DFT results

Ba<sub>2</sub>SF<sub>2</sub> (P-3m1)
functional: G0W0 from r2SCAN
theoretical band gap by G0W0: 5.56 eV